DFT results

HSEsol+SOC gives Mo5Ti2 (C2/m) a theoretical Eg of 0.0 eV.

CAM-B3LYP gives Cs2NaLi2Br5 (P1) (Cm order) a theoretical Eg of 8.4 eV.